compound, space group, case, functional, work function [eV]
InTi4N3, P6_3/mmc, "(0001) surface plane, top layer In, then Ti", r2SCAN, 3.84
Al2IrO6, P4_2/mnm, "(1 1 0) surface plane, top layer O (out of 3 O), then 2 O (out of 3 O) and Al4Ir2O6", r2SCAN, 6.92
ScNi2In, Fm-3m, "(1 1 0) surface plane, top layer ScNi2In, then ScNi2In", r2SCAN, 4.01
hexagonal HfRuP, -, "(10-10) surface plane, top layer half a layer of Ru, then P", r2SCAN, 3.99
Ba11In6O3, I4/mcm, "(0 0 1) surface plane, top layer 2 Ba, then Ba3In6", r2SCAN, 1.82
TiRh, P4/mmm, "(1 0 0) surface plane, top layer Rh, then Ti", r2SCAN, 4.22
Y3ZrZn4, P4/mmm, "(2 0 1) surface plane, top layer Y, then Y, Zr and Y", r2SCAN, 3.34
Ba3Al2Sn2, Immm, "(0 1 3) surface plane, top layer half a layer of Ba, then Sn", r2SCAN, 3.21